DFT results

| formula | space group | case | functional | remark | result |
|---|---|---|---|---|---|
| a-InGaZnO₄ model prepared by cooling at 270 K/ps | - | In atom (with a share of the trapped electrons; neighbours O at 2.05, 2.19, 2.25 and 2.27 Å; nearest metal Zn at 2.93 Å; 1.76 Å from the defect) at an O vacancy (charge 0; the missing O was bonded to 2 In and 1 Zn; nearest metals Zn at 1.7 Å, In at 1.8 Å, In at 2.3 Å, Ga at 3.2 Å and Ga at 3.2 Å) | HSE06 on r2SCAN geometries | such values missed their lab check, which had only other elements; a learned potential made the glass | C_Q(¹¹⁵In) -296 MHz; quadrupolar asymmetry parameter η_Q 0.67 |
| γ-indium(II) selenide | #160 | Ge replacing Se (Ge_Se), on the 3a site with 3 In neighbours at a mean 2.65 Å | HSE06 hybrid DFT | - | FWHM at 300 K of the luminescence from hole capture by a centre of charge -1 0.26 eV |
| AlN (aluminium nitride) | - | Cr replacing Al (Cr_Al), in its lowest form at each charge | DD-r2SCAN | not checked against measurements | transition level ε(0/+1) measured from the VBM 2.80 eV; ∂(ε(+1/0) − E_VBM)/∂P 14 meV/GPa; pressure coefficient of the depth of the (+1/0) charge transition level below the conduction band edge 30 meV/GPa |
| O vacancy in amorphous In–Zn–O with a cation ratio In:Zn of 2:1 | - | 168-atom sample no. 3, Fermi level at the conduction band minimum, against ½O2 | DD-PBE0 | a learned potential made the glass; not checked against measurements; corrected for the glass's own relaxation | min. E_f over sites (charge state +2) 1.86 eV |
| a-HfO₂ with a surface OH coverage of 6.7 per nm² | - | reaction [C5H13O2Si]* + Ru(tmm)(CO)3 → [C5H13O2Si]Ru(tmm)(CO)2* + CO (Ru(tmm)(CO)3 = tricarbonyl(trimethylenemethane)ruthenium) at a full inhibitor layer of trimethoxy(propyl)silane (bound by Si(nPr)(OMe)3 + H* → SiC5H13O2* + CH4O; 2.5 per nm²), 1.19 nm² cell, gas at 10 Pa | transition-state theory on r2SCAN+rVV10 | not checked against measurements; one patch of a glass that a learned potential made; with estimated vibrations | base-10 logarithm of the per-site net rate in s⁻¹ at 150 °C, assuming no competing reactions -16.9; base-10 logarithm of the per-site net rate in s⁻¹ at 250 °C, assuming no competing reactions -13.8; base-10 logarithm of the per-site net rate in s⁻¹ at 350 °C, assuming no competing reactions -11.6 |
| GaN (gallium mononitride) | - | Ir replacing Ga (Ir_Ga), net spin 1 μB at charge +1 and 2 μB at charge 0 | HISS | the carrier changes its orbital on the way; such barriers missed their lab check, and real ones can be far lower | Marcus-theory energy barrier to electron capture, initial charge +1 0.58 eV; activation barrier for capture of a hole at charge 0, Marcus model 0.78 eV |
| gas-phase reaction Rh(thd)(cod) + H2 → RhH(cod) + Hthd | - | cod: 1,5-cyclooctadiene, thd: 2,2,6,6-tetramethyl-3,5-heptanedionato | ωB97M(2)//PBE0-D3(BJ) | not checked against measurements | reaction enthalpy at 298 K 193.7 kJ mol⁻¹ |
| gas-phase dissociative ionization e⁻ + Hthd → (CH3)3CCCHC(O)C(CH3)3⁺ + OH + 2 e⁻ | - | parent molecule: 2,2,6,6-tetramethyl-3,5-heptanedione (enol) | r2SCAN-D4//ωB97X-D3(BJ) | - | thermodynamic energy threshold E_thr at 0 K 11.87 eV |